Computed values

| compound | symmetry | system | functional | remark | result |
|---|---|---|---|---|---|
| Mo5Ta3 | P-4m2, no. 115 | - | EAM (force field) | without LO-TO splitting | highest-frequency Γ mode without LO–TO splitting 251 cm^-1 |
| Sc2GaN3 | P-3m1 | -1% biaxial strain in the (0001) plane | DFT-r2SCAN | - | V/N 10.6 Å3/atom |